First-principles data

Li2ReBr6 (P-31m) was studied in r²SCAN+rVV10 (remark: not the ground state), where its volume per atom equals 26 Å³ per atom.
triclinic C6H12N2PdS4 (P-1, triclinic) (at 6 GPa) was studied in r²SCAN+D3(BJ), where its harmonic average of the effective mass of holes over crystal directions equals 1.915 m0.
orthorhombic MgZnGa2Al2O8 (Imm2, orthorhombic) was studied in PBEsol (remark: doubtful), where its harmonic average of the effective mass of holes over crystal directions equals 1.971 m0.
Within HSE06, trigonal BaTeWO6 (P3, trigonal) (remark: doubtful) is found to have a harmonic average of the effective mass of holes over crystal directions of 4.815 m0.
cubic Cs2LiInCl6 (Fm-3m, cubic) (on the lattice of Cs2LiFeCl6) was studied in WC (remark: doubtful), where its harmonic average of the effective mass of holes over crystal directions equals 1.281 m0.
tetragonal PbCdSn2S4 (I4/mmm, tetragonal) was studied in r²SCAN, where its volume per atom equals 24 Å³ per atom.
trigonal V2Ru (P-3m1, trigonal) was studied in SOGGA11, where its calculated E_gap equals 0.0 eV.
La2TaNbO8 (C2) (-0.75% biaxial strain in the (100) plane) was studied in SevenNet-l3i5 (machine-learned potential), where its volume per atom equals 14 Å³ per atom.